First-principles data

LDA gives the V_Al⁰ defect (site 1 of 2) in Ga₂Al₃As₅ (gallium aluminum arsenide) (C2) (40-atom cell, μ_i = μ_i(pure element)) (remark: doubtful: it includes the strain energy of another functional's geometry) a formation energy of 4.4 eV. OFR2 gives the V_Ca⁰ defect in Ca₂PdCuP₂ (calcium palladium copper phosphide) (P-6m2) (24-atom cell, μ_i = μ_i(pure element)) (remark: doubtful: it includes the strain energy of another functional's geometry) a formation energy of 4.1 eV. r²SCAN gives the Ge_Fe⁰ defect in Mn₂FeGe₃ (manganese iron germanide) (Cmmm) (36-atom cell, μ_i = μ_i(pure element)) a formation energy of 2.3 eV. HSE06 predicts that the V_Pt⁰ defect (site 2 of 3) in Ti₅Pt₅Ge₃Si₂ (Imm2) (30-atom cell, μ_i = μ_i(pure element)) (remark: doubtful: it includes the strain energy of another functional's geometry) has a formation energy of 4.0 eV. PET-OMat-S (machine-learned potential) gives the V_Ca⁰ defect in intermetallic Ca₂MnPd₉ (P4/mmm) (24-atom cell, μ_i = μ_i(pure element)) a formation energy of 3.6 eV. PET-OMat-S (machine-learned potential) gives the Pd_Co⁰ defect in intermetallic CoPd₆Zn (P4/mmm) (32-atom cell, μ_i = μ_i(pure element)) a formation energy of -0.3 eV. rev-vdW-DF2 gives the S_Pb⁰ defect (site 1 of 3) in Pb₃Cd₃S₅Se (P1) (24-atom cell, μ_i = μ_i(pure element)) (remark: doubtful: it includes the strain energy of another functional's geometry) a formation energy of 2.1 eV. r²SCAN gives the V_F⁰ defect (site 1 of 3) in a sheet of MgSb₂F₈ (33-atom cell, μ_i = μ_i(pure element)) a formation energy of 4.9 eV.